Calculations on a CoNi2(0001) slab (space group P-3m1) (t_film = 18.0 Å) with DFT-r2SCAN yield a N(E) within ~0.2 eV of E_F of 0.976 states/eV per atom, an electron spin polarization in an energy window around E_F of -71.21 % and a largest on-site spin moment of 1.910 μB.
Calculations on the (0001) surface of ScAu3 (space group P63/mmc) (7.2 Å film) with DFT-PBE (remark: doubtful) yield a N(E) within ~0.2 eV of E_F of 0.661 states/eV per atom.
Calculations on a Ti2TaW3(11-20) slab (space group P3m1) (t_film = 6.7 Å) with DFT (LDA) yield a N(E) within ~0.2 eV of E_F of 1.292 states/eV per atom.
Calculations on a nanosheet of Hg2PI (space group R3m) (3 monolayers) with DFT (LDA) yield a N(E) within ~0.2 eV of E_F of 0.077 states/eV per atom.
With DFT-PBE, we obtain for MnVBi2 (space group P-3m1) a N(E) within ~0.2 eV of E_F of 0.925 states/eV per atom, an average v_F of 2.717 10⁵ m/s, an electron spin polarization in an energy window around E_F of 43.50 % and a largest on-site spin moment of 3.390 μB.
With DFT-PBE, we obtain for a TiMoN2(11-20) slab (space group P-6m2) (t_film = 5.7 Å) a N(E) within ~0.2 eV of E_F of 0.702 states/eV per atom.
Calculations on RuIrSi4 (space group R-3m) with optB88-vdW yield a N(E) within ~0.2 eV of E_F of 0.403 states/eV per atom.
With rev-vdW-DF2, we obtain for Si3GeSn2 (space group P3m1) a N(E) within ~0.2 eV of E_F of 0.237 states/eV per atom.
Calculations on a thin film exposing the (001) face of Fe2NiO3 (ca. 13 Å thick, outermost iron exchanged for cobalt) with DFT-PBE (remark: doubtful) yield a N(E) within ~0.2 eV of E_F of 0.753 states/eV per atom.
With DFT (LDA), we obtain for CaGa2 (space group P6_3/mmc) a N(E) within ~0.2 eV of E_F of 0.129 states/eV per atom.
Calculations on a KNiFeAs2(100) slab (space group I-4m2) (t_film = 7.6 Å) with DFT-PBE (remark: doubtful) yield a N(E) within ~0.2 eV of E_F of 0.588 states/eV per atom.
With PBE+D3(BJ), we obtain for AgAl3 (space group C2/m) a N(E) within ~0.2 eV of E_F of 0.335 states/eV per atom.
Calculations on a NbWMo(010) slab (space group Fmm2) (t_film = 4.5 Å) with DFT-PBEsol yield a N(E) within ~0.2 eV of E_F of 1.046 states/eV per atom.
Calculations on a thin film exposing the (0001) face of ScCd3 (ca. 7 Å thick, outermost cadmium exchanged for magnesium) with DFT-PBEsol (remark: doubtful) yield a N(E) within ~0.2 eV of E_F of 0.816 states/eV per atom.
With BLYP, we obtain for AuCuSn2 (space group Imm2) a N(E) within ~0.2 eV of E_F of 0.312 states/eV per atom.
Calculations on Li2AuP (space group P63/mmc) with DFT (LDA) yield a N(E) within ~0.2 eV of E_F of 0.076 states/eV per atom.
Calculations on the (110) surface of B2 ZrRu (space group Pm-3m) (9.1 Å film) with DFT-PBE yield a N(E) within ~0.2 eV of E_F of 0.769 states/eV per atom.
Calculations on the (100) surface of CoPdGe (space group P4/nmm) (3.6 Å film) with DFT-r2SCAN yield a N(E) within ~0.2 eV of E_F of 0.652 states/eV per atom, an electron spin polarization in an energy window around E_F of -31.82 % and a largest on-site spin moment of 1.753 μB.
Calculations on InAl2P3 (space group P3m1) with rVV10 yield a N(E) within ~0.2 eV of E_F of 0.366 states/eV per atom.
With DFT-PBE, we obtain for Ca2AgGa (space group Amm2) a N(E) within ~0.2 eV of E_F of 0.811 states/eV per atom and an average v_F of 4.081 10⁵ m/s.
Calculations on the (110) surface of AgCoAl (space group I4mm) (12.2 Å film) with DFT-PBE yield a N(E) within ~0.2 eV of E_F of 0.682 states/eV per atom.
With optB86b-vdW, we obtain for orthorhombic SrCuO2 a N(E) within ~0.2 eV of E_F of 0.177 states/eV per atom.
Calculations on HfTiGe2Si2 (space group C2) with revPBE yield a N(E) within ~0.2 eV of E_F of 0.338 states/eV per atom.
With DFT (LDA), we obtain for LiZrNbCu (space group Pmm2) a N(E) within ~0.2 eV of E_F of 0.824 states/eV per atom.